DFT results

- Ni2Sb2Y, thin film exposing the (100) face, roughly 9 angstroms thick, using the ordered phase's crystallographic axes, outermost nickel atoms replaced by palladium: HSE06 density of electronic states g(E) within roughly 0.2 eV on either side of the Fermi level 0.421 states/eV per atom
- La2AsBi [R-3m]: HSE06 (remark: doubtful: the average over energy may be far from the value at the Fermi level itself, and can even change the other way) density of electronic states g(E) within roughly 0.4 eV on either side of the Fermi level 0.110 states/eV per atom
- As3Au5Ba2 [P-4m2, tetragonal], neutral V_Au (site 4 of 4), supercell size: 30 atoms, reference: pure elements: PBEsol (remark: doubtful: it relaxed to a cell whose proportions differ from the given one's by over 8%) defect formation enthalpy ΔHf 0.60 eV
- SrPdZnGe2 [I-4m2], (100) surface, 4.3 Å film: PBEsol calculated energy gap 0.00 eV
- Pd6Si4Zr [P-6m2, hexagonal], Pt_Pd (11-fold site), 1-in-36 replacement: PET-OMat-S (machine-learned potential) energy of substitution -0.15 eV
- InS3Si [P-31m, trigonal]: PET-OMAD-S+D3(BJ) (machine-learned potential) average volume per atom 20.2 A^3/atom
- face-centered tetragonal In, Ni_In, 1-in-32 replacement: HSE06 energy of substitution 0.48 eV
- CdSnAsSb [Cc], Ag substituting for Cd, 1 in 8: HSE06 calculated highest occupied to lowest unoccupied eigenvalue gap 0.000 eV
- ZrCo2P2 [I4/mmm]: HSE06 magnetic moment 0.31 μB/atom
- CsF6LaSn [P321, trigonal]: PBEsol (remark: doubtful) me* 0.95 m0
- InNTi2 [R-3m, rhombohedral], Al_In, 1-in-7 replacement: r²SCAN unit-cell parameter a 3.052 Å, c-axis length 21.09 Å, average distance from the impurity site to the 12 nearest atoms 2.981 Å, volume change per atom -1.251 %
- In3O14ScSi4 [R-3m, rhombohedral]: PBEsol isotropic aggregate VS 4.455 km/s, θD from the mean sound velocity 699.5 K